Computed values

| formula | space group | functional | remark | ΔH$_{mix}$ relative to PbSe (Fm$\bar{3}$m) and PbS (Fm$\bar{3}$m) [meV/atom] |
|---|---|---|---|---|
| Pb2SeS | P4/mmm | B3PW91 | doubtful: it includes the strain energy of another functional's geometry | 14.07 |